DFT results

Task: estimate the r²SCAN result for ScPd<sub>4</sub>Au (space group No. 65).
Answer: imaginary dielectric function ε<sub>2</sub> (interband only) at 0.5 eV 42, imaginary dielectric function ε<sub>2</sub> (interband only) at 0.75 eV 35, imaginary dielectric function ε<sub>2</sub> (interband only) at 1 eV 34, imaginary dielectric function ε<sub>2</sub> (interband only) at 1.25 eV 29, imaginary dielectric function ε<sub>2</sub> (interband only) at 1.5 eV 25 and imaginary dielectric function ε<sub>2</sub> (interband only) at 2 eV 24

Task: estimate the r²SCAN result for SrPt<sub>3</sub>P (space group No. 63).
Answer: imaginary dielectric function ε<sub>2</sub> (interband only) at 0.5 eV 24, imaginary dielectric function ε<sub>2</sub> (interband only) at 0.75 eV 23, imaginary dielectric function ε<sub>2</sub> (interband only) at 1 eV 24, imaginary dielectric function ε<sub>2</sub> (interband only) at 1.25 eV 23, imaginary dielectric function ε<sub>2</sub> (interband only) at 1.5 eV 18 and imaginary dielectric function ε<sub>2</sub> (interband only) at 2 eV 20